DFT results

r²SCAN+D4 predicts that trigonal GaSiO₃ (space group No. 162) has a lowest optical phonon at the zone centre (negative if imaginary) of 190.8 cm⁻¹, a mean electronic relative permittivity of 3.293, a long-wavelength refractive index (mean over directions) of 1.815 and a birefringence (extraordinary less ordinary index) of 0.062.

GGA-PBEsol gives CdZn2S2Se (space group C222) (+1.5% biaxial strain in the (001) plane) a lowest optical phonon at the zone centre (negative if imaginary) of 31.46 cm⁻¹.

SevenNet-l3i5 (machine-learned potential) gives monoclinic Gd₂La₂ON₃ (space group No. 6) a lowest optical phonon at the zone centre (negative if imaginary) of 69.54 cm⁻¹.

r²SCAN gives cubic MoCo₃ (space group No. 221) a lowest optical phonon at the zone centre (negative if imaginary) of 173.3 cm⁻¹.

SevenNet-l3i5 (machine-learned potential) predicts that rhombohedral BaSiF (space group No. 166) has a lowest optical phonon at the zone centre (negative if imaginary) of 51.30 cm⁻¹.

r²SCAN predicts that rhombohedral CsLi₂BiBr₆ (space group No. 148) has a lowest optical phonon at the zone centre (negative if imaginary) of 30.49 cm⁻¹, a mean electronic relative permittivity of 3.030, a long-wavelength refractive index (mean over directions) of 1.741 and a birefringence (extraordinary less ordinary index) of -0.189.

MACE-MPA-0 (machine-learned potential) predicts that monoclinic Cu₂ZrTe₃ (space group No. 12) has a lowest optical phonon at the zone centre (negative if imaginary) of 40.56 cm⁻¹.

Stillinger-Weber (force field) gives trigonal CdZn₅S₄Se₂ (space group No. 156) (+3.38% shear strain between [11-20] and [1-100]) a lowest optical phonon at the zone centre (negative if imaginary) of 40.07 cm⁻¹.

HISS gives hexagonal MnCoGe a lowest optical phonon at the zone centre (negative if imaginary) of 66.58 cm⁻¹.

HSE06 gives orthorhombic VCr₃B₂ (space group No. 42) (+1.6% uniaxial strain along [001]) a lowest optical phonon at the zone centre (negative if imaginary) of -184.4 cm⁻¹.

GGA-PBEsol predicts that hexagonal Sc₃Al₄Ge₂ (space group No. 189) has a lowest optical phonon at the zone centre (negative if imaginary) of 141.3 cm⁻¹, a resistivity from phonons at 300 K (in the basal plane) of 76.39 μΩ cm, a resistivity from phonons at 300 K (along c) of 60.53 μΩ cm, an electron-phonon coupling constant λ of 0.440 and an electrons' mean free path at 300 K of 3.489 nm.

optB88-vdW predicts that rhombohedral H₆O₂ICl (space group No. 160) (-3% biaxial strain in the (0001) plane) (remark: doubtful: it relaxed to a cell whose proportions differ from the given one's by over 8%) has a lowest optical phonon at the zone centre (negative if imaginary) of 85.71 cm⁻¹.

GGA-PBEsol predicts that cubic Cr₃Si (trichromium silicide) (space group No. 225) (-0.8% uniaxial strain along [001]) has a lowest optical phonon at the zone centre (negative if imaginary) of 185.6 cm⁻¹.

GGA-PBEsol predicts that rhombohedral ordered GaP₀.₆Sb₀.₄ (space group No. 160) (+1% biaxial strain in the (11-20) plane) has a lowest optical phonon at the zone centre (negative if imaginary) of 36.98 cm⁻¹.

LDA predicts that trigonal GeTe (germanium(II) telluride) (space group No. 156) has a lowest optical phonon at the zone centre (negative if imaginary) of 159.6 cm⁻¹.

GGA-PBEsol gives orthorhombic Ca₈N₂P₂TeSe (space group No. 38) a lowest optical phonon at the zone centre (negative if imaginary) of -27.82 cm⁻¹.

BEEF-vdW predicts that orthorhombic NiSi (nickel monosilicide) (space group No. 59) (+4.5% shear strain between [010] and [100]) has a lowest optical phonon at the zone centre (negative if imaginary) of 164.0 cm⁻¹.

HSE06 gives orthorhombic TaMoAuPt (space group No. 47) a lowest optical phonon at the zone centre (negative if imaginary) of 74.96 cm⁻¹.

r²SCAN predicts that rhombohedral tetraaluminium tricarbide (-0.5% uniaxial strain along [1-100]) has a lowest optical phonon at the zone centre (negative if imaginary) of 179.0 cm⁻¹, a mean lattice thermal conductivity at 300 K of 29.51 W/(m K), a lattice thermal conductivity across the c axis at 300 K of 30.28 W/(m K), a lattice thermal conductivity along the c axis at 300 K of 27.97 W/(m K) and a mean lattice thermal conductivity at 300 K with a single isotope of each element of 29.56 W/(m K).

SG4 gives tetragonal CaPdAl₆ (space group No. 123) a lowest optical phonon at the zone centre (negative if imaginary) of 106.4 cm⁻¹.

GGA-PBEsol predicts that tetragonal MgAg₂SiS₄ (space group No. 121) has a lowest optical phonon at the zone centre (negative if imaginary) of 50.71 cm⁻¹, a mean electronic relative permittivity of 6.158, a long-wavelength refractive index (mean over directions) of 2.482 and a birefringence (extraordinary less ordinary index) of 0.141.

r²SCAN predicts that orthorhombic Ag₂CdHfSe₂Te₂ (space group No. 42) has a lowest optical phonon at the zone centre (negative if imaginary) of 26.93 cm⁻¹.

HSE06 gives tetragonal ordered Mg₀.₂Cd₀.₈O (space group No. 87) (+1% biaxial strain in the (100) plane) a lowest optical phonon at the zone centre (negative if imaginary) of -50.41 cm⁻¹.

r²SCAN predicts that LiNbO3-type ZnSnO3 (space group R3c) has a lowest optical phonon at the zone centre (negative if imaginary) of 109.9 cm⁻¹, a mean electronic relative permittivity of 4.324 and a long-wavelength refractive index (mean over directions) of 2.079.

optB88-vdW gives cubic Ti₃PbB (space group No. 221) a lowest optical phonon at the zone centre (negative if imaginary) of 130.6 cm⁻¹.

r²SCAN predicts that tetragonal Sc₂HfCu (space group No. 123) (+1% uniaxial strain along [001], other dimensions held) has a lowest optical phonon at the zone centre (negative if imaginary) of 101.3 cm⁻¹.

GGA-PBEsol predicts that Ag2ZnGeS4 (space group Pc) (on the lattice of Ag2ZnSiS4) has a lowest optical phonon at the zone centre (negative if imaginary) of 31.85 cm⁻¹.

GGA-PBEsol predicts that triclinic RbSeO₄ (space group No. 2) has a lowest optical phonon at the zone centre (negative if imaginary) of 38.89 cm⁻¹.

GAM gives Y3Zn2Ga (space group P4/mmm) a lowest optical phonon at the zone centre (negative if imaginary) of 93.54 cm⁻¹.

GAM gives tetragonal V₂Sn (space group No. 139) (+1% biaxial strain in the (100) plane) a lowest optical phonon at the zone centre (negative if imaginary) of 192.2 cm⁻¹.

SevenNet-l3i5 (machine-learned potential) gives rhombohedral NbCr₂C₂ (space group No. 166) a lowest optical phonon at the zone centre (negative if imaginary) of 142.9 cm⁻¹.

rVV10 gives monoclinic ZrSeS₄ (space group No. 10) a lowest optical phonon at the zone centre (negative if imaginary) of -82.57 cm⁻¹.